At the HSE06 level, the Hf1 Mg1 Pd1 Zr1 (110) surface [P4mm] (d$_{slab}$ = 9.2 Å) shows a work function Φ of 3.85 eV.
According to r²SCAN, the In2 Nb5 (100) surface [C2/m] (d$_{slab}$ = 9.9 Å) has a work function Φ of 3.70 eV.